Computed values

monoclinic hafnia in P2$_{1}$/c, Nb-for-Hf substitution next to an Y-for-Hf substitution, charge -1, spin 1/2, about C1 symmetry, nucleus: Nb with 7 O at 2.00 to 2.26 Å, part of the defect and with the most spin
functional: DD-PBE0 on HSE06 geometries
remark: transition-metal guests' couplings missed their lab check; much of the isotropic part may be the PAW potential's error; the PAW potential put a test molecule's isotropic part far off; the orbital term is left out, and may be large
isotropic ⁹³Nb hyperfine coupling a: -244 MHz

monoclinic zirconium dioxide in P2$_{1}$/c, Nb-for-Zr substitution next to a Sr-for-Zr substitution, charge 0, spin 1/2, about C1 symmetry, nucleus: Nb with 7 O at 1.83 to 2.30 Å, part of the defect, 3.92 Å from the atom with the most spin
functional: DD-PBE0 on HSE06 geometries
remark: transition-metal guests' couplings missed their lab check; this charge is never the stable one
isotropic ⁹³Nb hyperfine coupling a: -0.26 MHz
axial ⁹³Nb hyperfine coupling b (A∥ = a + 2b): 0.23 MHz